DFT-LDA run on SrAg2AlSb (1 0 0) (I4mm), 4.4 Å thick finished: γ_surf = 0.92 J/m2
optB86b-vdW run on WMoS2Te2 (Pm), ultrathin sheet, number of layers: 1 finished: theoretical direct gap Eg,dir = 0.250 eV
r2SCAN meta-GGA run on SrGaSiH (11-20) (P3m1), 4.2 Å thick (remark: doubtful) finished: min. internuclear distance = 1.646 Å
DFT (PBE) run on CoNiCu4 (R-3m), neutral vacancy on the Ni sublattice, 24-atom supercell, referenced to the pure elements finished: formation enthalpy = 0.06 eV
DFT (PBE) run on RuO2 (P42/mnm), (001) surface, 20.1 Å film (remark: doubtful: it includes the strain energy of another functional's geometry) finished: γ_surf = 1.69 J/m2
r2SCAN+D3(BJ) run on WHfSe2Te2 (P-6m2), Bi-on-Te substitution, 1 out of 8 (remark: doubtful: the cell's symmetry or starting geometry may have kept it from a lower structure) finished: substitution energy = 1.02 eV
DFT (PBE) run on zinc blende SiC, Al-on-Si substitution, 1 out of 27 (remark: doubtful: the moment doesn't fit the electron count, so bands are partly filled on this k-mesh) finished: total magnetization of the cell = 0.772 μ_B, maximum atom-resolved spin moment = 0.025 μ_B
DFT-LDA run on Cu2GaBSe4 (1 0 0) (I-4), 5.3 Å thick finished: avg. NN distance rNN = 2.124 Å, geometric slab thickness excluding atomic radii = 5.668 Å, min. internuclear distance = 1.865 Å
PBE+SOC run on Hf4Nb2CN5 (P-3m1) finished: DOS near EF (about ±0.4 eV) = 0.245 states/eV per atom
PET-OMat-S (machine-learned potential) run on Ir3NiPt2Cu3 (P31m) finished: polycrystalline shear modulus in the Voigt-Reuss-Hill approximation = 93.10 GPa, VRH Young's modulus = 245.2 GPa, highest Gamma-point phonon wavenumber of the calculated cell = 233.8 1/cm, enthalpy of mixing ΔH_mix from the P3m1 end members IrNiCu and IrPtCu = -12.31 meV per atom, VRH Poisson's ratio = 0.317, longitudinal acoustic velocity (polycrystalline average) = 4.601 km s⁻¹
r2SCAN meta-GGA run on Al (1 1 1) (Fm-3m), 6.9 Å thick finished: work function φ = 3.91 eV [measured: work function = 4.3 eV (single crystal, (111) face)]
PET-OMat-S (machine-learned potential) run on CdZnSnO4 (Pmma), Sb-on-Sn substitution, 1 out of 4 finished: substitution energy = 1.01 eV
r2SCAN meta-GGA run on V2CSi (R-3m) finished: ΔEf = -0.48 eV/atom
optB88-vdW run on HfZrO4 (P-4m2), N substituting for O (next to 2 Hf), 1 in 16 finished: theoretical largest gap near EF = 2.728 eV, theoretical electronic gap between occupied and empty levels = 0.278 eV
HSE06@PBE run on stishovite (SiO2), (1 0 0) facet, 14.7 Å thick finished: electron affinity = 3.26 eV [measured: SiO2 (amorphous): electron affinity = 0.9 eV (300 K, approximate)]
rigid-ion Morse (force field) run on BaSrTiSnO6 (I-4) (remark: doubtful) finished: cell volume per atom = 13.1 Å³ per atom